Computed values

At the r2SCAN level, the (As<sub>N</sub>–N<sub>i</sub>) defect complex in GaN (remark: As_N–N_i(-1) is lower with its parts further apart) shows a transition level above valence band (0/-1) of 2.23 eV. At the HSE06 level, Li<sub>Sr</sub> in Sr<sub>7</sub>ZrB<sub>6</sub>O<sub>18</sub> (No. 148) (Wyckoff site 18f, x = 0.04, y = 0.46, z = 0.32) (remark: further charges may be stable) shows a transition level above valence band (0/-1) of 0.96 eV and a transition level below conduction band (0/-1) of 4.91 eV. According to HSE06, S<sub>As</sub> in InAsS<sub>4</sub> (No. 82) has a transition level above valence band (+1/0) of 1.40 eV, a transition level below conduction band (+1/0) of 1.53 eV, a transition level above valence band (0/-1) of 1.56 eV and a transition level below conduction band (0/-1) of 1.38 eV. At the HSE06 level, Bi on Ca's site in CaBi6V4O20 (P-1) (remark: further charges may be stable) shows a transition level above valence band (+1/0) of 2.78 eV and a transition level below conduction band (+1/0) of 1.20 eV.